First-principles data

Compound & Case & Functional & Remark & Transition-state energy (relative to the free gas and the empty glass) [eV] \\
\hline
Al$_{2}$SiO$_{5}$ glass & reaction Si-O + HCl → Si-Cl + H-O of one molecule with one Si-O bond, at one 1.57 Å bond picked for a low transition state, with the attacked Si bonded to 4 O, and the leaving O to 1 Si and 1 Al at an angle of 134° to the bond & r2SCAN on r2SCAN+rVV10 geometries & barely checked against measurements; a learned potential made the glass; probably about 0.2 eV too low, to judge by coupled cluster on molecules; the search is unsure in glasses with a metal; the attacked bond doesn't fully break; includes a lasting rearrangement of the glass & 1.19 \\